Simulation summary

Q: What does r²SCAN+rVV10//rev-vdW-DF2 give for RhCl(CO)* dissociation into RhCl* and CO* on the Al/Rh-terminated RhAl(110) surface (remark: the same calculation in rev-vdW-DF2 missed its lab check)?
A: The activation energy from the adsorbed reactant is 0.84 eV.

Task: estimate the transition-state theory on HSE06-D3(BJ)//r²SCAN+rVV10 result for the reaction Hf(NEtMe)4 → HfC12H32N4(H)* (in which the surface's O-H bond parts, with what it took from the surface in brackets; Hf(NEtMe)4 = tetrakis(ethylmethylamido)hafnium) at a full inhibitor layer of trimethoxy(propyl)silane (bound by Si(nPr)(OMe)3 + H* → SiC5H13O2* + CH4O; 2.5 per nm²) on a-HfO2 with a surface OH coverage of 6.7 per nm² (lateral cell area 1.19 nm², under 10 Pa of gas) (remark: not checked against measurements; an unconfirmed saddle; one patch of a glass that a learned potential made; with estimated vibrations).
Answer: Arrhenius activation energy at 250 °C, relative to the adsorbed state 2.27 eV, log10 of the rate constant from the adsorbed state in s⁻¹ at 250 °C -12.5 and log10 of the forward turnover frequency in s⁻¹ at 250 °C, neglecting the reverse reaction -22.3

Q: What does harmonic transition-state theory on optB88-vdW//rev-vdW-DF2 give for *CH3CHCH2 → *CH3CCH2 + *H on the N/Ti-terminated TiN(100) facet (remark: the same calculation in rev-vdW-DF2 missed its lab check on barriers)?
A: The log10 of the forward rate constant in s⁻¹ at 200 °C is -2.4, the log10 of the forward rate constant in s⁻¹ at 300 °C is 0.2, the log10 of the forward rate constant in s⁻¹ at 400 °C is 2.0, the log10 of the reverse rate constant in s⁻¹ at 300 °C, per site at unit coverages is 7.2 and the base-10 logarithm of the reactive sticking coefficient at 300 °C is -11.2.

Task: estimate the harmonic transition-state theory on optB88-vdW//rev-vdW-DF2 result for Al–F bond cleavage in Al(N(CH3)2)F2* yielding Al(N(CH3)2)F* and F* on the Al/Co termination of CoAl(110) (remark: the same calculation in rev-vdW-DF2 missed its lab check on barriers; no saddle was found on the path).
Answer: log10 of the forward rate constant in s⁻¹ at 200 °C 6.0, log10 of the forward rate constant in s⁻¹ at 300 °C 7.4, log10 of the forward rate constant in s⁻¹ at 400 °C 8.5, log10 of the reverse rate constant in s⁻¹ at 300 °C, per site at unit coverages 12.3 and base-10 logarithm of the reactive sticking coefficient at 300 °C 0.0